BaTiO3 perovskite, 2 K_Ba + 1 V_O per 8 f.u., lowest arrangement found, stress-free, space group Cm, pseudocubic axes a ≤ b ≤ c by PBEsol on r²SCAN+rVV10 geometries (remark: not checked against measurements) → mean Ti Born charge Z* parallel to a 6.36 e, mean Ti BEC along b 6.36 e, average c-axis Born charge of titanium 5.24 e, mean O Born charge Z* parallel to a -3.01 e, mean O BEC along b -3.01 e, average c-axis Born charge of oxygen -2.69 e
TiO2 in the rutile structure with W on 1 of the Ti sites and N on 2 of the O sites in 16 formula units, lowest arrangement found, stress-free, space group Fmm2, the ideal rutile cell's axes a ≤ b by PBEsol on r²SCAN+rVV10 geometries (remark: not checked against measurements) → mean Ti Born charge Z* parallel to a 6.31 e, mean Ti BEC along b 6.31 e, average c-axis Born charge of titanium 7.58 e, mean W Born charge Z* parallel to a 6.67 e, mean W BEC along b 6.67 e, average c-axis Born charge of tungsten 7.15 e
anatase TiO2 with 1 Dy for Ti and 1 Ta for Ti in 16 formula units, lowest arrangement found, stress-free, space group P1, the ideal anatase cell's axes a ≤ b by PBEsol on r²SCAN+rVV10 geometries (remark: not checked against measurements) → mean Ti Born charge Z* parallel to a 6.29 e, mean Ti BEC along b 6.36 e, average c-axis Born charge of titanium 5.50 e, mean Dy Born charge Z* parallel to a 4.37 e, mean Dy BEC along b 4.36 e, average c-axis Born charge of dysprosium 4.23 e